DFT results

[MoF4(OH)(H2O)]⁻ dissolved in water, six-coordinate octahedral, total spin 1
functional: ωB97M-V/SMD//B3LYP-D4 with 12 explicit outer waters
total charge on the outer waters from IAO population analysis: -0.08 e

[HfF(OH)(H2O)5]²⁺ dissolved in water, singlet complex with a pentagonal-bipyramidal structure
functional: ωB97M-V/SMD//B3LYP-D4 with 12 explicit outer waters
total charge on the outer waters from IAO population analysis: 0.74 e

[Ga(H2PO4)2(H2O)4]⁺ cation in water, octahedral, singlet, ligand bound by 2 phosphoryl O, protonated at phosphoryl O ×4; ligand, in any protonation state: phosphate
functional: ωB97M-V/SMD//B3LYP-D4 with 12 explicit outer waters
total charge on the outer waters from IAO population analysis: 0.55 e

aqueous [WO2(H2PO4)(OH)(H2O)2], octahedral, singlet, ligand bound by 1 phosphoryl O, protonated at phosphoryl O ×2; ligand, in any protonation state: phosphate
functional: ωB97M-V/SMD//B3LYP-D4 with 12 explicit outer waters
total charge on the outer waters from IAO population analysis: 0.27 e

[In(C10H12N2O8)(H2O)2]⁻ dissolved in water, dodecahedral, singlet, ligand bound by 2 amine N and 4 carboxyl O; ligand, in any protonation state: ethylenediaminetetraacetate
functional: ωB97M-V/SMD//B3LYP-D4 with 12 explicit outer waters
total charge on the outer waters from IAO population analysis: -0.28 e

[Zn(C2H7NO)(H2O)4]²⁺ dissolved in water, octahedral, singlet, ligand bound by 1 alcohol OH and 1 amine N, protonated at coordinated alcohol O; ligand, in any protonation state: ethanolamine
functional: ωB97M-V/SMD//B3LYP-D4 with 12 explicit outer waters
total charge on the outer waters from IAO population analysis: 0.44 e

[AsO2(HO2)2]⁻ dissolved in water, tetrahedral, singlet, ligand bound by 2 O, protonated at O ×2; ligand, in any protonation state: peroxide
functional: ωB97M-V/SMD//B3LYP-D4 with 12 explicit outer waters
total charge on the outer waters from IAO population analysis: -0.16 e

[Co(C6H4O2)(OH)(H2O)]⁻ dissolved in water, tetrahedral, quartet, ligand bound by 2 phenolic O; ligand, in any protonation state: catecholate
functional: ωB97M-V/SMD//B3LYP-D4 with 12 explicit outer waters
total charge on the outer waters from IAO population analysis: -0.34 e

[RuF4(OH)(H2O)]⁻ dissolved in water, six-coordinate octahedral, total spin 1
functional: ωB97M-V/SMD//B3LYP-D4 with 12 explicit outer waters
total charge on the outer waters from IAO population analysis: -0.09 e

[SrF(H2O)7]⁺ cation in water, square antiprism, S = 0
functional: ωB97M-V/SMD//B3LYP-D4 with 12 explicit outer waters
total charge on the outer waters from IAO population analysis: 0.17 e

aqueous [Cd(C2H4NO2)(H2O)4]⁺, octahedral, singlet, ligand bound by 1 amine N and 1 carboxyl O; ligand, in any protonation state: glycinate
functional: ωB97M-V/SMD//B3LYP-D4 with 12 explicit outer waters
total charge on the outer waters from IAO population analysis: 0.20 e

aqueous [Ge(C2O4)(OH)3(H2O)]⁻, octahedral, singlet, ligand bound by 2 carboxyl O; ligand, in any protonation state: oxalate
functional: ωB97M-V/SMD//B3LYP-D4 with 12 explicit outer waters
total charge on the outer waters from IAO population analysis: -0.15 e

[CrF2(OH)(H2O)3] in water, oct., spin mult. 4
functional: ωB97M-V/SMD//B3LYP-D4 with 12 explicit outer waters
total charge on the outer waters from IAO population analysis: 0.08 e

[Ca(OH)2(H2O)5] in water, singlet complex with a pentagonal-bipyramidal structure
functional: ωB97M-V/SMD//B3LYP-D4 with 12 explicit outer waters
total charge on the outer waters from IAO population analysis: -0.09 e

aqueous [Zr(CH4N2O)(OH)4(H2O)], octahedral, singlet, ligand bound by 1 carbonyl O; ligand, in any protonation state: urea
functional: ωB97M-V/SMD//B3LYP-D4 with 12 explicit outer waters
total charge on the outer waters from IAO population analysis: -0.09 e

[ScF4(H2O)2]⁻ dissolved in water, octahedrally coordinated, singlet spin state
functional: ωB97M-V/SMD//B3LYP-D4 with 12 explicit outer waters
total charge on the outer waters from IAO population analysis: -0.03 e

aqueous [Ru(NH3)6]²⁺, octahedral, singlet
functional: ωB97M-V/SMD//B3LYP-D4 with 12 explicit outer waters
total charge on the outer waters from IAO population analysis: 0.14 e

aqueous [Cu(HS)(H2O)], linear, singlet; ligand, in any protonation state: sulfide
functional: ωB97M-V/SMD//B3LYP-D4 with 12 explicit outer waters
total charge on the outer waters from IAO population analysis: 0.06 e

aqueous [Ru(C2O4)(OH)(H2O)3], octahedral, doublet, ligand bound by 2 carboxyl O; ligand, in any protonation state: oxalate
functional: ωB97M-V/SMD//B3LYP-D4 with 12 explicit outer waters
total charge on the outer waters from IAO population analysis: 0.27 e

aqueous [Mn(HO2)(H2O)5]⁺, octahedral, sextet, ligand bound by 1 O, protonated at O; ligand, in any protonation state: peroxide
functional: ωB97M-V/SMD//B3LYP-D4 with 12 explicit outer waters
total charge on the outer waters from IAO population analysis: 0.23 e

[Ni(C3H10N2)(H2O)4]²⁺ dissolved in water, octahedral, triplet, ligand bound by 2 amine N; ligand, in any protonation state: 1,3-diaminopropane
functional: ωB97M-V/SMD//B3LYP-D4 with 12 explicit outer waters
total charge on the outer waters from IAO population analysis: 0.41 e

[CdCl2(H2O)4] in water, octahedrally coordinated, singlet spin state
functional: ωB97M-V/SMD//B3LYP-D4 with 12 explicit outer waters
total charge on the outer waters from IAO population analysis: 0.10 e

[WO(O2)2(OH)(H2O)]⁻ dissolved in water, pentagonal bipyramidal, singlet, ligand bound by 4 O; ligand, in any protonation state: peroxide
functional: ωB97M-V/SMD//B3LYP-D4 with 12 explicit outer waters
total charge on the outer waters from IAO population analysis: -0.21 e

[Ru(H2NSO3)(H2O)5]²⁺ dissolved in water, octahedral, doublet, ligand bound by 1 amide N; ligand, in any protonation state: sulfamate
functional: ωB97M-V/SMD//B3LYP-D4 with 12 explicit outer waters
total charge on the outer waters from IAO population analysis: 0.77 e

[MoO2(C6H5O2)(OH)(H2O)] in water, octahedral, singlet, ligand bound by 1 phenolic O and 1 phenolic OH, protonated at coordinated phenolic O; ligand, in any protonation state: catecholate
functional: ωB97M-V/SMD//B3LYP-D4 with 12 explicit outer waters
total charge on the outer waters from IAO population analysis: 0.23 e

[Cu(NH2OH)(OH)] in water, linear, singlet, ligand bound by 1 amine N, protonated at O on N; ligand, in any protonation state: hydroxylamine
functional: ωB97M-V/SMD//B3LYP-D4 with 12 explicit outer waters
total charge on the outer waters from IAO population analysis: -0.08 e

aqueous [Mn(C6H5O7)(H2O)4]⁻, octahedral, sextet, ligand bound by 2 carboxyl O, protonated at alcohol O; ligand, in any protonation state: citrate
functional: ωB97M-V/SMD//B3LYP-D4 with 12 explicit outer waters
total charge on the outer waters from IAO population analysis: -0.16 e

aqueous [PtCl2(OH)(H2O)]⁻, square planar, singlet
functional: ωB97M-V/SMD//B3LYP-D4 with 12 explicit outer waters
total charge on the outer waters from IAO population analysis: -0.17 e

[Ga(C6H5O3)(H2O)4]²⁺ dissolved in water, octahedral, singlet, ligand bound by 1 carbonyl O and 1 phenolic O; ligand, in any protonation state: maltolate
functional: ωB97M-V/SMD//B3LYP-D4 with 12 explicit outer waters
total charge on the outer waters from IAO population analysis: 0.61 e

[Sb(C4H4O6)(OH)(H2O)2] in water, square pyramidal, singlet, ligand bound by 1 alcohol O and 1 carboxyl O, protonated at alcohol O and carboxyl O; ligand, in any protonation state: L-tartrate
functional: ωB97M-V/SMD//B3LYP-D4 with 12 explicit outer waters
total charge on the outer waters from IAO population analysis: 0.10 e

[Zn(C2H3O3)(H2O)4]⁺ cation in water, octahedral, singlet, ligand bound by 1 alcohol OH and 1 carboxyl O, protonated at coordinated alcohol O; ligand, in any protonation state: glycolate
functional: ωB97M-V/SMD//B3LYP-D4 with 12 explicit outer waters
total charge on the outer waters from IAO population analysis: 0.34 e

[GaF3(OH)(H2O)2]⁻ dissolved in water, octahedrally coordinated, singlet spin state
functional: ωB97M-V/SMD//B3LYP-D4 with 12 explicit outer waters
total charge on the outer waters from IAO population analysis: -0.13 e